r2SCAN+rVV10 gives neutral Vac_Te in yttrium tritelluride (Cmcm, No. 63) (4c site (0, 0.93, 0.25), under Te-rich conditions) a formation energy before geometry optimization of 0.74 eV.